Simulation summary

Ti2Nb5 (space group R-3m)
functional: PBEsol
volume: 17 Å³/atom